Computed values

| Crystal | Space group | System | Functional | Result |
|---|---|---|---|---|
| Nb3CoBi | P21/m, monoclinic | - | DFT-PBEsol | K_0 146 GPa |
| Cr3W3Os2S8 | P1, triclinic | - | TASK | calculated bandgap energy 0.00 eV |
| RaCa2As2 | P-3m1, trigonal | - | DFT-r2SCAN | atomic volume 34.3 A^3/atom |
| Ca2PtPdSn4 | Amm2, orthorhombic | neutral vacant platinum site, 32-atom supercell | optB86b-vdW | N(E) within ~0.4 eV of E_F 0.387 states/eV per atom |